DFT results

compound	space group	system	theory	remark	result	experiment
rhodium platinum antimonide RhPt3Sb8	R-3, no. 148	(0001) face, 11.1 Å film	SOGGA	-	surface energy 1.17 J/m^2	-
wurtzite gallium arsenide	-	Au_Ga center, 1 in 18	LAK	-	theoretical largest gap near E_F 0.944 eV; theoretical gap between the highest occupied and lowest unoccupied levels 0.000 eV	undoped GaAs (zincblende, F-43m): band gap = 1.4 eV
intermetallic MoRu2Ni2	I4mm, no. 107	(1 1 0) face, 5.5 Å film	r2SCAN	-	avg. NN distance r_NN 2.496 Å; film thickness t from the outermost nuclear positions 3.853 Å; shortest interatomic distance 2.446 Å	-
gallium vanadium oxide Ga2V2O7	C2/m, no. 12	(0 1 0) face, 12.8 Å film	PBEsol	-	largest local spin magnetic moment μ_spin 0.770 μB	-
intermetallic Cu4Pd2AuSn	Amm2, no. 38	-	HSE06	-	theoretical bandgap energy 0.00 eV	-
intermetallic Ru2CuAl3	Cmmm, no. 65	-	PBEsol	-	near-Fermi-level density of states (DOS, window half-width ≈ 0.2 eV) 0.317 states/eV per atom; modulus of rigidity (Hill average) 103.6 GPa; polycrystalline Young's modulus (Hill) 262.6 GPa; Hill-averaged Poisson ratio 0.268; longitudinal acoustic velocity (polycrystalline average) 6.662 km/s; speed of sound (shear waves, polycrystal) 3.752 km/s	-
intermetallic CrIr4	I4/m, no. 87	-	HSE06	-	theoretical bandgap energy 0.00 eV	-
rubidium sodium manganese fluoride Rb2NaMnF6	I4/mmm, no. 139	Co_Mn center, 1 in 4	r2SCAN+rVV10	doubtful: the moment doesn't fit the electron count, so bands are partly filled on this k-mesh	total spin moment m_s of the cell 15.19 μB; largest local spin magnetic moment μ_spin 3.342 μB	-
IrPtPd2Ge4	Pm	-	HSE06	-	ΔH_f -0.57 eV per atom	-
intermetallic YCu4Ga	Cmmm, no. 65	In_Ga center, 1 in 6	r2SCAN-L	doubtful: it includes the strain energy of another functional's geometry	energy of substitution 0.65 eV	-
intermetallic Mg3RhPt2In3	P-62m, no. 189	-	PBEsol	-	ΔH_f -0.52 eV per atom	-
Mo2S3Te	C2/m	sheet, 1 layer	HLE17	doubtful	IP 6.22 eV	-
K2OsBr6	Fm-3m	S substituting for Br, 16.7% S	r2SCAN+SOC	doubtful	near-Fermi-level density of states (DOS, window half-width ≈ 0.4 eV) 0.199 states/eV per atom; maximum magnitude of the site-projected orbital moment 0.196 μB	-
intermetallic V11Ir	Immm, no. 71	(0 0 1) face, 6.2 Å film	r2SCAN+SOC	-	work function Φ 4.84 eV	-
scandium nickel germanide ScNi2Ge3	Fmmm, no. 69	Pt_Ni center (5-fold site), 1 in 8	LDA	-	near-Fermi-level density of states (DOS, window half-width ≈ 0.4 eV) 0.521 states/eV per atom	-
CsRbLi4Sb2	Pmm2	-	r2SCAN+D3(BJ)-ATM	-	theoretical largest gap near E_F 1.169 eV; theoretical gap between the highest occupied and lowest unoccupied levels 1.169 eV	-
TiAg2Al	-	(110) film, about 8 Å thick, with Nb for the outermost Ti	PBEsol	-	near-Fermi-level density of states (DOS, window half-width ≈ 0.2 eV) 0.821 states/eV per atom	-
lithium calcium zirconium arsenide Li2CaZrAs4	P4mm, no. 99	neutral As_Li center, 32-atom cell	r2SCAN	-	average outward breathing displacement of the defect's nearest neighbours 0.051 Å; largest displacement of a host atom 0.148 Å	-
Sn4SiGe5	Cm, no. 8	In_Sn center (site 2 of 4), 1 in 12	r2SCAN	-	energy of substitution 0.09 eV	-
Nb5Ir4Rh	P4/mmm	(101) surface, 8.4 Å film	HSE06	doubtful: it includes the strain energy of another functional's geometry	surface energy 2.91 J/m^2	-
Sb4Te3	R-3m, no. 166	Fe_Sb center (site 2 of 4), 1 in 32	r2SCAN+rVV10	doubtful: the moment doesn't fit the electron count, so bands are partly filled on this k-mesh	total spin moment m_s of the cell 3.954 μB; largest local spin magnetic moment μ_spin 3.414 μB	-
intermetallic Y2ScZn	P4mm, no. 99	(1 1 0) face, 4.8 Å film	r2SCAN+SOC	-	near-Fermi-level density of states (DOS, window half-width ≈ 0.2 eV) 1.113 states/eV per atom	-
calcium antimonide CaSb	P6_3/mmc, no. 194	(10-10) face, 12.3 Å film	HSEsol+SOC	doubtful: the cells may differ in a second way, such as a distortion that only some of them made, so their differences needn't come from the stated change	surface energy 0.52 J/m^2	-
cobalt platinum nickel silicide CoPtNi2Si5	P3m1, no. 156	-	r2SCAN+rVV10	-	volume per atom 13.2 A^3/atom	-
hafnium zirconium tin sulfide HfZrSnS6	R3, no. 146	-	HSE12	-	theoretical bandgap energy 1.74 eV	-
W2Nb2S5Se3	P1, no. 1	As_Se center (site 3 of 3), 1 in 6	r2SCAN+rVV10	-	a-axis lattice constant 3.309 Å; b lattice parameter 5.735 Å; unit cell dimension c 12.95 Å; average of the 3 shortest interatomic distances from the doping site 2.553 Å; atomic volume change ΔΩ/Ω_0 -0.033 %	-
MoRu2Co	P-6m2	-	WC	doubtful: it includes the strain energy of another functional's geometry	ΔH_f 0.14 eV per atom	-
intermetallic Ni2RhAl4	I4/mmm, no. 139	-	r2SCAN	-	volume per atom 13.7 A^3/atom	-
intermetallic Nb2AgAuIn2	Amm2, no. 38	-	r2SCAN	-	D_calc 10.60 g/cm3; avg. NN distance r_NN 2.768 Å; Au–neighbour distance averaged over the 11 closest atoms 2.970 Å; Ag–neighbour distance averaged over the 11 closest atoms 2.950 Å	-
calcium platinum phosphide CaPt4P2	P4_2/mnm, no. 136	neutral V_P center, 28-atom cell	PBEsol	-	near-Fermi-level density of states (DOS, window half-width ≈ 0.4 eV) 0.451 states/eV per atom	-
lanthanum titanium manganese boride La2Ti3MnB4	C222, no. 21	-	PBEsol	-	volume per atom 15.6 A^3/atom	-
W2SeTe3	P-3m1	P substituting for Se, 1 in 8	r2SCAN+rVV10	doubtful	energy of substitution 1.13 eV	-